Computed values

| formula | system | theory | remark | result |
|---|---|---|---|---|
| amorphous In-Ga mixed oxide with a molar In-to-Ga ratio of 3:1 | In atom (neighbours O at 2.13, 2.14, 2.16 and 2.18 Å; H at 1.77 Å; nearest metal In at 3.18 Å; 1.77 Å from the defect) at interstitial H (charge -1; as H on metal; nearest metals In at 1.8 Å, In at 2.0 Å, Ga at 3.3 Å, Ga at 3.4 Å and Ga at 3.5 Å) | r2SCAN | not checked against measurements; a learned potential made the glass; usually not the lowest form at this charge; includes a lasting rearrangement of the glass; without the cell's charged background, about 0.2 eV higher per unit of positive charge; with the core hole its sign may differ | In 1s XPS binding energy shift (initial-state approximation) referenced to the mean of all In sites in the defect-free film 0.03 eV; initial-state In 1s core-level binding energy shift relative to the same atom in the defect-free structure -0.17 eV |
| amorphous In-Ga mixed oxide with a molar In-to-Ga ratio of 2:1 | In atom (bonded to 6 O; 3.57 Å from the defect) at an O vacancy holding one H (charge +1; as H on metal; the missing O was bonded to 2 In and 1 Ga; nearest metals Ga at 1.9 Å, In at 2.0 Å, In at 2.1 Å, Ga at 3.4 Å and In at 3.6 Å) | r2SCAN | not checked against measurements; a learned potential made the glass; without the cell's charged background, about 0.2 eV higher per unit of positive charge; with the core hole its sign may differ | In 1s XPS binding energy shift (initial-state approximation) referenced to the mean of all In sites in the defect-free film -0.33 eV; initial-state In 1s core-level binding energy shift relative to the same atom in the defect-free structure -0.04 eV |
| amorphous InGaZnO4 | In atom (bonded to 5 O; to 6 O without the defect; 2.43 Å from the defect) at an O vacancy (charge +2; the missing O was bonded to 2 In and 2 Zn; nearest metals Zn at 2.2 Å, In at 2.4 Å, In at 2.4 Å, Ga at 3.0 Å and Zn at 3.5 Å) | r2SCAN | not checked against measurements; a learned potential made the glass; includes a lasting rearrangement of the glass; without the cell's charged background, about 0.2 eV higher per unit of positive charge; with the core hole its sign may differ | In 1s XPS binding energy shift (initial-state approximation) referenced to the mean of all In sites in the defect-free film -0.01 eV; initial-state In 1s core-level binding energy shift relative to the same atom in the defect-free structure 0.27 eV |
| amorphous In-Ga-Zn oxide (In:Ga:Zn = 3:1:1) | In atom (bonded to 5 O; 3.88 Å from the defect) at an O vacancy (charge +2; the missing O was bonded to 2 In and 1 Ga; nearest metals Ga at 1.9 Å, In at 2.2 Å, In at 2.2 Å, In at 3.4 Å and In at 3.8 Å) | r2SCAN | not checked against measurements; a learned potential made the glass; includes a lasting rearrangement of the glass; without the cell's charged background, about 0.2 eV higher per unit of positive charge; with the core hole its sign may differ | In 1s XPS binding energy shift (initial-state approximation) referenced to the mean of all In sites in the defect-free film -0.09 eV; initial-state In 1s core-level binding energy shift relative to the same atom in the defect-free structure 0.10 eV |
| amorphous In-Ga mixed oxide with a molar In-to-Ga ratio of 1:1 | In atom (bonded to 4 O and 1 H; to 5 O without the defect; 1.92 Å from the defect) at interstitial H (charge -1; as H on metal; nearest metals Ga at 1.5 Å, In at 1.9 Å, In at 3.1 Å, Ga at 3.2 Å and Ga at 3.2 Å) | r2SCAN | not checked against measurements; a learned potential made the glass; usually not the lowest form at this charge; without the cell's charged background, about 0.2 eV higher per unit of positive charge; with the core hole its sign may differ | In 1s XPS binding energy shift (initial-state approximation) referenced to the mean of all In sites in the defect-free film -0.25 eV; initial-state In 1s core-level binding energy shift relative to the same atom in the defect-free structure -0.48 eV |
| amorphous In-Ga-Zn-O (In:Ga:Zn = 3:2:1) | In atom (bonded to 6 O; 2.06 Å from the defect) at an O vacancy (charge +2; the missing O was bonded to 3 In and 1 Ga; nearest metals In at 2.1 Å, In at 2.5 Å, In at 2.5 Å, Ga at 2.8 Å and Ga at 3.7 Å) | r2SCAN | not checked against measurements; a learned potential made the glass; without the cell's charged background, about 0.2 eV higher per unit of positive charge; with the core hole its sign may differ | In 1s XPS binding energy shift (initial-state approximation) referenced to the mean of all In sites in the defect-free film 0.06 eV; initial-state In 1s core-level binding energy shift relative to the same atom in the defect-free structure 0.16 eV |
| amorphous In-Ga-Zn-O (In:Ga:Zn = 4:2:3) | In atom (bonded to 5 O; 2.64 Å from the defect) at interstitial H (charge -1; as a hydroxyl; nearest metals Zn at 2.6 Å, In at 2.6 Å, In at 2.7 Å, Ga at 2.8 Å and Ga at 3.1 Å) | r2SCAN | not checked against measurements; a learned potential made the glass; it may ionize in a larger cell; metals trap two of the electrons, and in HSE06 such forms are almost never as stable as charge +1; without the cell's charged background, about 0.2 eV higher per unit of positive charge; with the core hole its sign may differ | In 1s XPS binding energy shift (initial-state approximation) referenced to the mean of all In sites in the defect-free film 0.42 eV; initial-state In 1s core-level binding energy shift relative to the same atom in the defect-free structure 0.20 eV |
| amorphous In-Ga-Zn-O (In:Ga:Zn = 2:1:1) | In atom (bonded to 4 O; to 5 O without the defect; 2.61 Å from the defect) at interstitial H (charge +1; as a hydroxyl; nearest metals Zn at 2.5 Å, In at 2.5 Å, In at 2.6 Å, Ga at 2.7 Å and In at 3.1 Å) | r2SCAN | not checked against measurements; a learned potential made the glass; without the cell's charged background, about 0.2 eV higher per unit of positive charge; with the core hole its sign may differ | In 1s XPS binding energy shift (initial-state approximation) referenced to the mean of all In sites in the defect-free film 0.43 eV; initial-state In 1s core-level binding energy shift relative to the same atom in the defect-free structure 0.22 eV |
| amorphous In-Ga-Zn-O (In:Ga:Zn = 4:1:1) | In atom (bonded to 6 O; 3.27 Å from the defect) at interstitial H (charge -1; as H on metal; nearest metals In at 1.8 Å, In at 1.9 Å, Zn at 3.1 Å, In at 3.3 Å and Ga at 3.3 Å) | r2SCAN | not checked against measurements; a learned potential made the glass; usually not the lowest form at this charge; without the cell's charged background, about 0.2 eV higher per unit of positive charge; with the core hole its sign may differ | In 1s XPS binding energy shift (initial-state approximation) referenced to the mean of all In sites in the defect-free film -0.39 eV; initial-state In 1s core-level binding energy shift relative to the same atom in the defect-free structure 0.03 eV |
| amorphous In-Ga-Zn oxide (In:Ga:Zn = 3:1:2) | In atom (neighbours O at 2.07, 2.08 and 2.12 Å; H at 1.76 Å; nearest metal Ga at 3.28 Å; 1.76 Å from the defect) at an O vacancy holding two H (charge +2; as one H on metal and a hydroxyl; the missing O was bonded to 2 In and 1 Ga; nearest metals In at 2.1 Å, In at 2.4 Å, Ga at 2.4 Å, Ga at 3.2 Å and Zn at 3.5 Å) | r2SCAN | not checked against measurements; a learned potential made the glass; without the cell's charged background, about 0.2 eV higher per unit of positive charge; with the core hole its sign may differ | In 1s XPS binding energy shift (initial-state approximation) referenced to the mean of all In sites in the defect-free film 0.57 eV; initial-state In 1s core-level binding energy shift relative to the same atom in the defect-free structure 0.43 eV |
| amorphous In-Ga-Zn-O (In:Ga:Zn = 2:2:1) | In atom (bonded to 6 O; 2.67 Å from the defect) at interstitial H (charge -1; as a hydroxyl; nearest metals Ga at 2.6 Å, In at 2.6 Å, Ga at 2.6 Å, In at 2.7 Å and Ga at 3.1 Å) | r2SCAN | not checked against measurements; a learned potential made the glass; it may ionize in a larger cell; metals trap two of the electrons, and in HSE06 such forms are almost never as stable as charge +1; without the cell's charged background, about 0.2 eV higher per unit of positive charge; with the core hole its sign may differ | In 1s XPS binding energy shift (initial-state approximation) referenced to the mean of all In sites in the defect-free film 0.44 eV; initial-state In 1s core-level binding energy shift relative to the same atom in the defect-free structure 0.26 eV |
| amorphous In-Ga-Zn-O (In:Ga:Zn = 5:1:3) | In atom (bonded to 6 O; 3.97 Å from the defect) at an O vacancy holding two H (charge +2; as one H on metal and a hydroxyl; the missing O was bonded to 2 In and 1 Zn; nearest metals In at 2.0 Å, In at 2.1 Å, Zn at 2.3 Å, In at 3.2 Å and Zn at 3.3 Å) | r2SCAN | not checked against measurements; a learned potential made the glass; without the cell's charged background, about 0.2 eV higher per unit of positive charge; with the core hole its sign may differ | In 1s XPS binding energy shift (initial-state approximation) referenced to the mean of all In sites in the defect-free film 0.36 eV; initial-state In 1s core-level binding energy shift relative to the same atom in the defect-free structure 0.00 eV |
| amorphous In-Ga-Zn-O (In:Ga:Zn = 1:1:2) | In atom (bonded to 6 O; 3.78 Å from the defect) at interstitial H (charge +1; as a hydroxyl; nearest metals Zn at 2.3 Å, In at 2.6 Å, In at 2.8 Å, Ga at 2.8 Å and Zn at 3.3 Å) | r2SCAN | not checked against measurements; a learned potential made the glass; without the cell's charged background, about 0.2 eV higher per unit of positive charge; with the core hole its sign may differ | In 1s XPS binding energy shift (initial-state approximation) referenced to the mean of all In sites in the defect-free film 0.30 eV; initial-state In 1s core-level binding energy shift relative to the same atom in the defect-free structure 0.07 eV |
| amorphous In-Zn mixed oxide with a molar In-to-Zn ratio of 1:1 | In atom (bonded to 5 O and 1 H; to 5 O without the defect; 1.93 Å from the defect) at interstitial H (charge -1; as H on metal; nearest metals Zn at 1.8 Å, In at 1.9 Å, Zn at 2.0 Å, Zn at 3.0 Å and In at 3.1 Å) | r2SCAN | not checked against measurements; a learned potential made the glass; it may ionize in a larger cell; usually not the lowest form at this charge; without the cell's charged background, about 0.2 eV higher per unit of positive charge; with the core hole its sign may differ | In 1s XPS binding energy shift (initial-state approximation) referenced to the mean of all In sites in the defect-free film -0.55 eV; initial-state In 1s core-level binding energy shift relative to the same atom in the defect-free structure -0.31 eV |
| amorphous In2O3 | In atom (bonded to 6 O; 3.89 Å from the defect) at interstitial H (charge -1; as a hydroxyl; nearest metals In at 2.7 Å, In at 2.8 Å, In at 2.9 Å, In at 3.0 Å and In at 3.1 Å) | r2SCAN | not checked against measurements; a learned potential made the glass; it may ionize in a larger cell; metals trap two of the electrons, and in HSE06 such forms are almost never as stable as charge +1; without the cell's charged background, about 0.2 eV higher per unit of positive charge; with the core hole its sign may differ | In 1s XPS binding energy shift (initial-state approximation) referenced to the mean of all In sites in the defect-free film 0.01 eV; initial-state In 1s core-level binding energy shift relative to the same atom in the defect-free structure -0.02 eV |
| amorphous In-Ga-Zn-O (In:Ga:Zn = 2:1:3) | In atom (neighbours O at 2.12, 2.17, 2.18, 2.19, 2.31, 2.31 and 2.52 Å; nearest metal Zn at 2.94 Å), sample 1, generated by quenching, no defect introduced | r2SCAN | not checked against measurements; a learned potential made the glass | In 1s XPS binding energy shift (initial-state approximation) referenced to the mean of all In sites in the defect-free film -0.25 eV |
| amorphous In-Ga-Zn-O (In:Ga:Zn = 5:1:6) | In atom (neighbours O at 2.01, 2.04, 2.22 and 2.51 Å; H at 1.89 Å; nearest metal In at 3.22 Å; 1.89 Å from the defect) at an O vacancy holding one H (charge +1; as H on metal; the missing O was bonded to 2 In and 2 Zn; nearest metals Zn at 2.0 Å, In at 2.2 Å, Zn at 2.2 Å, In at 2.3 Å and Ga at 3.7 Å) | r2SCAN | not checked against measurements; a learned potential made the glass; without the cell's charged background, about 0.2 eV higher per unit of positive charge; with the core hole its sign may differ | In 1s XPS binding energy shift (initial-state approximation) referenced to the mean of all In sites in the defect-free film 0.42 eV; initial-state In 1s core-level binding energy shift relative to the same atom in the defect-free structure 0.33 eV |
| amorphous In-Ga-Zn-O (In:Ga:Zn = 1:4:1) | In atom (bonded to 6 O; 2.71 Å from the defect) at interstitial H (charge +1; as a hydroxyl; nearest metals Ga at 2.5 Å, In at 2.7 Å, Ga at 2.8 Å, In at 3.1 Å and Ga at 3.2 Å) | r2SCAN | not checked against measurements; a learned potential made the glass; without the cell's charged background, about 0.2 eV higher per unit of positive charge; with the core hole its sign may differ | In 1s XPS binding energy shift (initial-state approximation) referenced to the mean of all In sites in the defect-free film -0.26 eV; initial-state In 1s core-level binding energy shift relative to the same atom in the defect-free structure 0.38 eV |
| amorphous In-Zn mixed oxide with a molar In-to-Zn ratio of 1:5 | In atom (bonded to 5 O; 2.91 Å from the defect) at interstitial H (charge -1; as a hydroxyl; nearest metals Zn at 2.4 Å, Zn at 2.5 Å, In at 2.6 Å, Zn at 2.7 Å and In at 2.9 Å) | r2SCAN | not checked against measurements; a learned potential made the glass; it may ionize in a larger cell; metals trap two of the electrons, and in HSE06 such forms are almost never as stable as charge +1; without the cell's charged background, about 0.2 eV higher per unit of positive charge; with the core hole its sign may differ | In 1s XPS binding energy shift (initial-state approximation) referenced to the mean of all In sites in the defect-free film -0.12 eV; initial-state In 1s core-level binding energy shift relative to the same atom in the defect-free structure 0.01 eV |
| amorphous In-Ga-Zn-O (In:Ga:Zn = 1:2:1) | In atom (neighbours O at 2.14, 2.27, 2.28, 2.33 and 2.33 Å; H at 1.79 and 2.40 Å; nearest metal Ga at 3.05 Å; 1.79 Å from the defect) at an O vacancy holding two H (charge 0; as two H on metals; the missing O was bonded to 1 In, 2 Ga and 1 Zn; nearest metals Zn at 1.9 Å, Ga at 2.0 Å, In at 2.2 Å, Ga at 3.0 Å and Ga at 3.2 Å) | r2SCAN | not checked against measurements; a learned potential made the glass; includes a lasting rearrangement of the glass; with the core hole its sign may differ | In 1s XPS binding energy shift (initial-state approximation) referenced to the mean of all In sites in the defect-free film 0.07 eV; initial-state In 1s core-level binding energy shift relative to the same atom in the defect-free structure -0.22 eV |
| amorphous In-Zn oxide (In:Zn = 1:3) | In atom (bonded to 5 O; 3.63 Å from the defect) at interstitial H (charge -1; as a hydroxyl; nearest metals Zn at 2.0 Å, Zn at 2.2 Å, Zn at 2.6 Å, In at 2.6 Å and Zn at 2.7 Å) | r2SCAN | not checked against measurements; a learned potential made the glass; it may ionize in a larger cell; metals trap two of the electrons, and in HSE06 such forms are almost never as stable as charge +1; without the cell's charged background, about 0.2 eV higher per unit of positive charge; with the core hole its sign may differ | In 1s XPS binding energy shift (initial-state approximation) referenced to the mean of all In sites in the defect-free film -0.04 eV; initial-state In 1s core-level binding energy shift relative to the same atom in the defect-free structure -0.14 eV |
| amorphous In-Ga-Zn oxide (In:Ga:Zn = 10:1:1) | In atom (bonded to 6 O; 3.96 Å from the defect) at an O vacancy holding one H (charge +1; as H on metal; the missing O was bonded to 3 In; nearest metals In at 1.9 Å, In at 2.2 Å, In at 2.8 Å, In at 3.3 Å and In at 3.6 Å) | r2SCAN | not checked against measurements; a learned potential made the glass; without the cell's charged background, about 0.2 eV higher per unit of positive charge; with the core hole its sign may differ | In 1s XPS binding energy shift (initial-state approximation) referenced to the mean of all In sites in the defect-free film 0.03 eV; initial-state In 1s core-level binding energy shift relative to the same atom in the defect-free structure 0.01 eV |